Simulation summary

Calculations on the band of the rock of CH3 bonded to Si (the 3rd highest in wavenumber of 3 such; one mode per cell) at the reacting site after the step Si-H* + SiMe3(NMe2) → Si-SiMe3* + HNMe2 on (110) face of silicon with one hydrogen atom chemisorbed on each outermost atom (A_cell = 1.3 nm²) with DFT-PBEsol (remark: not checked against measurements; the product may have lower forms; rough, from few k-points) yield an IR band intensity per simulation cell (sum over both field directions parallel to the surface) of 1.1 km/mol.
With DFT-PBEsol, we obtain for an ordered alloy with As on 1 of 16 Ru sites in Ru (P63/mmc) (neutral Ru15As cell of symmetry P-6m2, in tension along [0001], other stresses relaxed) a true tensile stress σ at ε = 12.5% of 35.5 GPa and a true tensile stress σ at ε = 15% of 34.2 GPa.
Calculations on the protonolysis reaction Si(CH₃)₄(g) + CH₃CH₂OH(g) → Si(CH₃)₃(OCH₂CH₃)(g) + CH₄(g) with ωB97M-V//ωB97X-D3(BJ) yield a ΔH_rxn at 298 K of -109.7 kJ/mol, a reaction Gibbs energy Δ_rG at 100 °C and 1 bar of -106.1 kJ/mol, a reaction Gibbs energy Δ_rG at 200 °C and 1 bar of -104.1 kJ/mol, a reaction Gibbs energy Δ_rG at 300 °C and 1 bar of -102.0 kJ/mol and a reaction Gibbs energy Δ_rG at 400 °C and 1 bar of -99.6 kJ/mol.
Calculations on S on Ge's site next to S on Ge's site in diamond-cubic Ge (Fd-3m) (at the measured lattice, charge +2, atom: S with 3 Ge at 2.38 to 2.39 Å, part of the defect) with r2SCAN ΔSCF (remark: such values missed their lab check, which had only other elements; one k-point can split like atoms by about 0.3 eV) yield a S 2p core-level binding energy shift relative to substitutional S on the Ge site in charge state 0 of 0.54 eV, an initial-state S 2p binding-energy shift with respect to the S_Ge defect with charge 0 of 0.41 eV and a S 2p XPS shift due to final-state effects (referenced to sulfur substituting for germanium in the 0 charge state) of 0.13 eV.
Calculations on S on N's site next to Sc on Ga's site in wurtzite GaN (P63mc) (charge +1, C3v symmetry, local vibrational mode: the highest of 2, 2-fold degenerate, in a phonon gap) with DFT-r2SCAN yield a kinetic energy distribution (KED) fraction for the S atom in the defect of 0.75, a kinetic energy fraction of the mode localised on the largest contributor of the 3 Ga neighbours at 2.25 Å from the defect S of 0.08, a 2nd largest fractional contribution to the mode kinetic energy among the 3 Ga neighbours 2.25 Å away from the S of the defect of 0.07 and a squared amplitude of the normalised mass-weighted eigenvector on a Ga atom 2.25 Å from the defect S, 3rd largest of 3 such values of 0.07.
Calculations on an O atom (neighbours Ga at 1.89 Å (which has 4 O), In at 2.06 Å (5 O), In at 2.16 Å (6 O)) in amorphous In-Ga-Zn-O (In:Ga:Zn = 3:2:1) (no defects, quench #8, broadening = 1 eV, energy calibrated to expt. ZnO peak) with LAK with a full core hole on r2SCAN geometries (remark: such values missed their lab check; a learned potential made the glass) yield an O K-edge XANES onset energy at σ = 0.25 Mb of 531.75 eV, a spectral centroid E_c of the oxygen K-edge absorption in the range 528 to 548 eV of 538.28 eV, an O K-edge XAS peak position (1st of 2 peaks) of 534.4 eV and an energy of the 2nd of 2 peaks in the O K-edge XANES of 537.6 eV.
Calculations on monolayer SnSe2 on a polar monolayer of α-In2Se3-type Al2Se3 (1×1 on 1×1 cells, the polar layer strained to fit, the polar layer's dipole towards SnSe2, which lies on its fourfold side) with HSE06 on r2SCAN+rVV10 geometries (remark: not checked against measurements) yield a valence band edge position E_V relative to E_vac above the slab (at 0.25 of the path from Γ to M) of -5.432 eV, a wavefunction weight on layer 1 from the bottom at the valence band edge E_v of 100 %, a wavefunction weight on layer 2 from the bottom at the valence band edge E_v of 0.00 %, an energy of the conduction band bottom at M with the top-side vacuum level set to zero of -5.049 eV, a layer 1 character of the conduction-band minimum (bottom layer = 1) of 3 % and a layer 2 character of the conduction-band minimum (bottom layer = 1) of 97 %.
Calculations on HF₂⁻-mediated Si-Si bond rupture of Si(NH₂)₃-SiH₃ in aqueous solution, a cluster model of SRN (silicon-rich nitride) (3 extra explicit H2O, [etchant] = 1 M, associative pathway) with DLPNO-CCSD(T)/CBS//B3LYP-D4 plus ωB97M-V/SMD solvation (remark: this method missed its lab check) yield a Gibbs free energy of intermediate 3 (bond cleaved, new group on the central atom) relative to the separated reactants at 25 °C of -35.0 kJ/mol, a ΔG_TS4 relative to the sum of the isolated reactants (H transfer, T = 25 °C) of -5.5 kJ/mol and a relative free energy of the product complex (PC) at 25 °C, with the sum of the isolated reactants set to zero of -127.7 kJ/mol.
Calculations on the reaction Rh(hfac)(CO)2* → Rh(CO)2* + hfac* on Rh(111) precovered with 0.6 hfac per nm² (1.57 nm² cell, hfac: hexafluoroacetylacetonate) with rev-vdW-DF2 (remark: the saddle is mainly another motion than the bond's breaking) yield a transition-state Rh–O bond length for the bond being broken of 2.37 Å, a magnitude of the TS imaginary frequency with the slab atoms held fixed of 46 1/cm, a net QTAIM charge on the adsorbate in the transition state of -1.21 e and a ZPE difference between transition state and initial state of -0.05 eV.
Calculations on an In atom (neighbours O at 2.10, 2.10, 2.12, 2.22 and 2.26 Å; nearest metal Zn at 3.04 Å; 5.07 Å from the defect) at an O vacancy with one H 2.9 Å away (charge 0; as H on metal; the missing O was bonded to 2 In, 1 Ga and 1 Zn; the metals nearest to the vacant site are Ga at 1.6 Å, In at 2.2 Å, In at 2.3 Å, Zn at 2.4 Å and Ga at 3.2 Å) in amorphous In-Ga-Zn-O (In:Ga:Zn = 3:1:1) with HSE06 on r2SCAN geometries (remark: a learned potential made the glass; the structure isn't a minimum in HSE06; it may ionize in a larger cell; this form is never the stable one in HSE06) yield a s contribution to the local spin moment in the PAW sphere of 0.002 electrons, a spin-up minus spin-down p occupancy of the atom's PAW sphere of 0.000 electrons and a net spin of d character in the atom's projector augmented-wave sphere of 0.000 electrons.
With DFT-r2SCAN, we obtain for an isolated 2.34 nm thick (001) slab of TaAs (I4₁md) (16-atomic-layer slab, asymmetrically terminated, topmost layer Ta) (remark: this method missed its lab check on elements' work functions; the relaxation wasn't fully converged; magnetic here, unlike the bulk, perhaps spuriously) a mean work function φ (upper and lower surfaces) of 4.68 eV.
With DFT-HSE06, we obtain for S on O's site in HfO2 (Pca21) (on the 4a site with 3 Hf + 1 O neighbours at a mean 2.21 Å) (remark: this charge state isn't settled) a nearest-neighbour S–O distance, charge state +6 of 1.55 Å and a Δr(S) from the lattice site, q = +6 of 1.43 Å.